Computed values

Nb2CoNi3Si4 [C222] by rMS-RPBEl => DOS within ~0.4 eV of EF 0.494 states/eV per atom, spin polarization near the Fermi level 0.78 %, highest spin moment of any atom 0.733 Bohr magnetons, alloy formation enthalpy from the I4/mmm parent compounds NbNi₂Si₂ and NbCo₂Si₂ 3.486 meV/atom
Ag₈ScZr [P4/m] by PBEsol => DOS within ~0.4 eV of EF 0.269 states/eV per atom, arithmetic mean of the Voigt and Reuss shear moduli 45.60 GPa, Hill Young's modulus EH 121.5 GPa, highest Γ-point phonon frequency of the simulation cell 220.3 cm⁻¹, alloy formation enthalpy from the I4/m parent compounds ZrAg₄ and ScAg₄ -9.379 meV/atom, Poisson's ratio νH in the Hill approximation 0.333
Co6In2CN [Fm-3m] by PBEsol => DOS within ~0.4 eV of EF 0.859 states/eV per atom, spin polarization near the Fermi level -19.20 %, arithmetic mean of the Voigt and Reuss shear moduli 104.7 GPa, Hill Young's modulus EH 272.5 GPa, highest Γ-point phonon frequency of the simulation cell 683.6 cm⁻¹, highest spin moment of any atom 0.732 Bohr magnetons
C15 TiCo2 [Fd-3m] by PBEsol => DOS within ~0.4 eV of EF 1.395 states/eV per atom
NbVN2 [Pmm2], 1 + 1 superlattice by HSE06 => DOS within ~0.4 eV of EF 0.073 states/eV per atom, arithmetic mean of the Voigt and Reuss shear moduli 258.2 GPa, Hill Young's modulus EH 622.9 GPa, Poisson's ratio νH in the Hill approximation 0.206, longitudinal sound velocity vl (polycrystalline) 9.654 km s⁻¹, isotropic aggregate VS 5.872 km s⁻¹
RhMn [Pm3̄m] by MS-PBEl (remark: not the ground state) => DOS within ~0.4 eV of EF 1.008 states/eV per atom, highest spin moment of any atom 3.844 Bohr magnetons; vs observed: RhMn (tetragonal CuAu (L1_0) type, P4/mmm): ordered moment 2.3 μB (for Mn, 77 K, neutron diffraction)
B2 PdCu [Pm-3m] by HSE06 => DOS within ~0.4 eV of EF 0.418 states/eV per atom
Sc₂Y₂SeS₃ [Pm] by HSE06 => DOS within ~0.4 eV of EF 0.262 states/eV per atom, highest Γ-point phonon frequency of the simulation cell 335.3 cm⁻¹, alloy formation enthalpy from the R3m parent compounds YScSe₂ and YScS₂ 32.74 meV/atom